Q: What does SOGGA give for the Rh2Pd (100) surface (space group I4/mmm, no. 139) (8.1 Å film)?
A: The electronic density of states near the Fermi level (within about 0.2 eV) is 1.897 states/eV per atom.

Q: What does DFT (r2SCAN) give for a neutral Se-on-S antisite (Se(S)) (next to 2 Cd and 2 Mg) in MgCdSSe (space group Cm, no. 8) (36-atom cell, from the pure elements)?
A: The E_f is 0.26 eV.